{"formula": "CuBiOTe", "sg": "P4/nmm", "case": "-1.5% uniaxial strain along [001]", "xc": "PET-OMAD-S (machine-learned potential)", "volume [Å3/atom]": 18.9}
{"formula": "1T-manganese ditelluride", "xc": "r2SCAN meta-GGA", "remark": "doubtful: it includes the strain energy of another functional's geometry", "ΔE relative to Pa3̄ [meV per atom]": -101.9}
{"formula": "AuCuSn2", "sg": "R3", "xc": "PET-OMAD-S (machine-learned potential)", "bulk modulus B_0 [GPa]": 85}
{"formula": "TaNb", "sg": "Cmmm", "case": "+2.25% shear strain between [010] and [001]", "xc": "GGA-PBEsol", "remark": "without LO-TO splitting", "maximum zone-center phonon frequency (no LO-TO splitting) [cm-1]": 169}
{"formula": "TmNi4As2", "sg": "P42/mnm", "xc": "GGA-PBE", "volume [Å3/atom]": 13.9}
{"formula": "tetragonal Ba₂VGe₂O₈", "sg": "P4bm", "xc": "PBE+U", "ΔH_f [eV per atom]": -2.68}
{"formula": "Sc3AlO6", "sg": "Cm", "xc": "DFT-LDA", "electron effective mass m* [m₀]": 1.57}
{"formula": "hexagonal Y₂OTe₂", "sg": "P6̄m2", "case": "ε_[0001] = -2%, uniaxial", "xc": "r2SCAN meta-GGA", "strain averaged over the two transverse directions [%]": 0.280}
{"formula": "tetragonal strontium tungstate (SrWO₄)", "sg": "I4₁/amd", "xc": "GGA-PBE", "theoretical E_g (direct) [eV]": 4.550}
{"formula": "monoclinic HfTi₃O₈", "sg": "C2/m", "case": "ε_[001] = +1.5%, uniaxial", "xc": "r2SCAN meta-GGA", "remark": "doubtful", "electron effective mass m* [m₀]": 0.98}
{"formula": "w-boron nitride", "xc": "GW (G0W0 from PBE)", "theoretical E_gap [eV]": 6.77, "experimental value": "BN (hexagonal, P63/mmc): band gap = 6.4 eV (approximate)"}
{"formula": "tetragonal YPb₂NbO₆", "sg": "P4/mmm", "xc": "r2SCAN meta-GGA", "density ρ [g/cm³]": 7.808, "⟨d_NN⟩ [Å]": 2.191, "lattice parameter a [Å]": 4.202, "c lattice constant [Å]": 8.337, "average distance from the Y site to its 6 nearest neighbors [Å]": 2.151}
{"formula": "monoclinic lutetium pyrosilicate (Lu₂Si₂O₇)", "sg": "C2/m", "xc": "r2SCAN meta-GGA", "lowest optical-branch frequency at the BZ center (negative for an imaginary mode) [cm-1]": 90.85}
{"formula": "monoclinic InAl₂GaPAs₃", "sg": "Pm", "case": "under biaxial strain of +1.5% in the (001) plane", "xc": "MS2", "remark": "doubtful", "electron effective mass m* [m₀]": 0.18}
{"formula": "trigonal NbMoS₃Se", "sg": "P3m1", "case": "under biaxial strain of +1.2% in the (101̄0) plane", "xc": "GFN1-xTB (tight binding)", "density of states within about 0.2 eV of the Fermi energy [states/eV per atom]": 0.784, "strain energy [meV per atom]": 1.750, "mean in-plane stress σ_∥ (positive = tensile) [GPa]": 1.289}
{"formula": "V3PdCu3Zn", "sg": "P4mm", "xc": "revPBE", "ΔH_f [eV per atom]": -0.04}